Simulation summary

Crystal & Theory & Thermodynamic trap depth for the first electron [eV] & Ionic relaxation energy for the first excess electron [eV] & Optical trap depth of the first electron [eV] & E$_{bind}$ [eV] \\
\hline
three-coordinated fluorine next to tin and scandium in polar-phase HfO$_{2}$ with Δμ(O) set to −2 eV & VASP (PBEsol, Makov-Payne) & 1.17 & 1.13 & 2.30 & 0.261 \\